First-principles data

crystal; space group; case; method; remark; result; expt.
CdMg₃S₄; R3m; at a (111) biaxial strain of -1.5%; mBJ; -; "theoretical widest gap in the density of states around E_F 4.199 eV; theoretical HOMO-LUMO gap 4.199 eV"; -
wurtzite AlN; P63mc; neutral Al vacancy, 36-atom cell; DFT (PBE); -; "theoretical widest gap in the density of states around E_F 3.237 eV; theoretical HOMO-LUMO gap 0.375 eV"; undoped AlN (P63mc): band gap = 6.0 eV (direct)
Ge3SiO8; C2/m; -; DFT (r2SCAN); -; "theoretical widest gap in the density of states around E_F 3.220 eV; theoretical HOMO-LUMO gap 3.220 eV"; -
Al₂GaSb₃; Cm; neutral missing Ga atom, 36-atom host supercell; DFT (PBEsol); -; "theoretical widest gap in the density of states around E_F 0.514 eV; theoretical HOMO-LUMO gap 0.000 eV"; -
GaIn₂YN₄; Cm; -; HSEsol; -; "theoretical widest gap in the density of states around E_F 1.424 eV; theoretical HOMO-LUMO gap 1.424 eV"; -
InScN₂; R3̄m; neutral missing In atom, 28-atom host supercell; PBE0; doubtful: the moment doesn't fit the electron count, so bands are partly filled on this k-mesh; "theoretical widest gap in the density of states around E_F 2.859 eV; theoretical HOMO-LUMO gap 0.000 eV; total magnetic moment per cell 1.25 μB; largest atomic spin magnetic moment 0.179 μB"; -
LaOH; P4/nmm; N substituting for O, 12.5% N; PBE0; doubtful; theoretical widest gap in the density of states around E_F 2.022 eV; -
AlInMgO₄; R3m; neutral missing Al atom, 28-atom host supercell; hybrid DFT (HSE06); -; "theoretical widest gap in the density of states around E_F 2.190 eV; theoretical HOMO-LUMO gap 0.000 eV; total magnetic moment per cell 3 μB; largest atomic spin magnetic moment 0.655 μB"; -
AlSc₇N₈; C2/m; neutral missing N atom (site 2 of 4), 32-atom host supercell; DFT (r2SCAN); -; "theoretical widest gap in the density of states around E_F 0.710 eV; theoretical HOMO-LUMO gap 0.000 eV"; -
ZnMgSi₂O₆; R3; Si-site In (site 1 of 2), 1/8 substitution; DFT (PBEsol); -; "theoretical widest gap in the density of states around E_F 3.897 eV; theoretical HOMO-LUMO gap 0.000 eV"; -
Al3PAs2; P3m1; Ge substituting for P, under +1.2% of biaxial strain in the (0001) plane ({111} on the underlying cubic axes), 1 in 4; PBE+D3; -; "theoretical widest gap in the density of states around E_F 1.199 eV; theoretical HOMO-LUMO gap 0.000 eV"; -
MoWTe₄; P6̄m2; -; HSE06@PBE; -; "theoretical widest gap in the density of states around E_F 1.153 eV; theoretical HOMO-LUMO gap 1.153 eV"; -